a-Si3N4 (NH2 areal density = 4.3 nm⁻², NH areal density = 4.3 nm⁻²), etch step (*N)SiF3 + H2O(g) → *NH + SiF3(OH)(g) (H2O breaking the last Si-N back bond; once the site has reacted with 2 HF; the site also has a dative bond to *NH2), silicon atom with starting bonds of 1.61, 1.61 and 1.63 Å to fluorine and 1.73 and 2.15 Å to nitrogen, losing the 1.73 Å bond, 1.16 nm² simulation cell by r2SCAN+rVV10 (remark: one patch of a glass that a learned potential made; one site of one small amorphous model; the surface is metastable, as it has a lower form) => Hirshfeld charge of the reacting O atom (at the transition state) -0.19 e, Hirshfeld charge of the reacting H atom (at the transition state) 0.09 e